Computed values

GGA-PBEsol predicts that the (11-20) P4 Sn3 surface (R-3m, #166) (t$_{film}$ = 4.1 Å) has a γ$_{surf}$ of 0.47 J/m2.

r²SCAN predicts that Sb substituting for Ti in Cs2TiF6 (Fm-3m) (1 in 4) has an a of 9.089 Å, an avg. dopant–NN distance (6 neighbors) of 2.037 Å and a change in average atomic volume of 1.826 %.

EAM (force field) predicts that Al3 Co2 Fe7 (Immm, #71) has an isotropic aggregate V$_S$ of 3.265 km s⁻¹ and a Debye temperature (elastic) of 468.4 K.

GGA-PBEsol predicts that Al4 Co1 Cu1 Ni2 (R-3m, #166) has a DOS within ~0.4 eV of E$_F$ of 0.383 states/eV per atom.